Computed values

[optB88-vdW//r2SCAN+rVV10] amorphous Si3N4 with 4.3 NH2 and 4.3 NH per nm², reaction N-H* + Ru(PhEt)(Et-chd) → N-Ru(PhEt)(Et-chd·H)* (Ru(PhEt)(Et-chd) = (1-ethyl-1,4-cyclohexadiene)(ethylbenzene)ruthenium), 1.16 nm² cell (remark: not checked against measurements; its edge-sharing tetrahedra may be unusually reactive; one patch of a glass that a learned potential made; the path runs on past a lower product; the slab has a lower form): final-state energy with products adsorbed, relative to reactants at infinite separation = 0.39 eV
[rev-vdW-DF2//r2SCAN+rVV10] bare C54-TiSi2(001), reaction Mo(NMe2)4 → Mo(NMe2)3* + NMe2* (Mo(NMe2)4 = tetrakis(dimethylamido)molybdenum), 1.57 nm² cell (remark: not checked against measurements; a structure isn't fully relaxed; other bonds change too; the slab has a lower form): reaction energy from the separated reactants to the adsorbed products, with the surface annealed = -3.84 eV